DFT results

gas-phase reaction Ni(acac)2 → Ni(acac) + acac, acac: acetylacetonate
functional: a collision-limit estimate on PBE0-D3(BJ) with Lindemann falloff
remark: not checked against measurements; a ground state's spin is unsure
log10 of an upper bound on the rate constant in s⁻¹ (300 °C, in 100 Pa of N2): -11.0

the gas-phase reaction Ir(hfac)(CO)2 → Ir(CO)2 + hfac, hfac: hexafluoroacetylacetonate
functional: a collision-limit estimate on ωB97M(2)//PBE0-D3(BJ) with Lindemann falloff
remark: not checked against measurements; spin-orbit coupling is treated only roughly
log10 of an upper bound on the rate constant in s⁻¹ (300 °C, in 100 Pa of N2): -22.2

gas-phase reaction CH2NH → CHNH + H
functional: a collision-limit estimate on ωB97M-V//PBE0-D3(BJ) with Lindemann falloff
remark: not checked against measurements
log10 of an upper bound on the rate constant in s⁻¹ (300 °C, in 100 Pa of N2): -23.3

gas-phase reaction Al(C2H5)2(dmap) → Al(C2H5)2 + dmap, dmap: 1-dimethylamino-2-propoxide
functional: a collision-limit estimate on r2SCAN-D4//PBE0-D3(BJ) with Lindemann falloff
remark: not checked against measurements
log10 of an upper bound on the rate constant in s⁻¹ (300 °C, in 100 Pa of N2): -26.2

the gas-phase reaction Al(N(CH3)2)Br2 → Al(N(CH3)2)Br + Br
functional: a collision-limit estimate on CCSD(T)//PBE0-D3(BJ) with Lindemann falloff
remark: not checked against measurements
log10 of an upper bound on the rate constant in s⁻¹ (300 °C, in 100 Pa of N2): -21.6

gas-phase reaction cyclo[C(CO)CHCHCHCH] → cyclo[CCHCHCHCH] + CO
functional: a collision-limit estimate on PBE0-D3(BJ) with Lindemann falloff
remark: not checked against measurements
log10 of an upper bound on the rate constant in s⁻¹ (300 °C, in 100 Pa of N2): -13.3

gas-phase reaction Ru(CH3)Cp(CO)2 → Ru(CH3)(CO)2 + Cp
functional: a collision-limit estimate on r2SCAN-D4//PBE0-D3(BJ) with Lindemann falloff
remark: not checked against measurements
log10 of an upper bound on the rate constant in s⁻¹ (300 °C, in 100 Pa of N2): -15.0

gas-phase reaction Al(CH3)2F → Al(CH3)2 + F
functional: a collision-limit estimate on PBE0-D3(BJ) with Lindemann falloff
remark: not checked against measurements
log10 of an upper bound on the rate constant in s⁻¹ (300 °C, in 100 Pa of N2): -42.0

gas-phase reaction Sc(N(CH3)2)3 → Sc(N(CH3)2)2(CH3N) + CH3
functional: a collision-limit estimate on CCSD(T)//PBE0-D3(BJ) with Lindemann falloff
remark: not checked against measurements
log10 of an upper bound on the rate constant in s⁻¹ (300 °C, in 100 Pa of N2): -10.9

gas-phase reaction AlH(N(CH3)2)2 → AlH(N(CH3)2) + N(CH3)2
functional: a collision-limit estimate on ωB97M-V//PBE0-D3(BJ) with Lindemann falloff
remark: not checked against measurements
log10 of an upper bound on the rate constant in s⁻¹ (300 °C, in 100 Pa of N2): -15.8

gas-phase reaction cyclo[C(CH2CH3)CH2CH2CH2CH2CH] → cyclo[C(CH2CH3)CH2CH2CH2CHCH] + H
functional: a collision-limit estimate on ωB97M-V//PBE0-D3(BJ) with Lindemann falloff
remark: not checked against measurements
log10 of an upper bound on the rate constant in s⁻¹ (300 °C, in 100 Pa of N2): -14.6

gas-phase reaction AlCpCl2 → AlCl2 + Cp
functional: a collision-limit estimate on r2SCAN-D4//PBE0-D3(BJ) with Lindemann falloff
remark: not checked against measurements
log10 of an upper bound on the rate constant in s⁻¹ (300 °C, in 100 Pa of N2): -9.9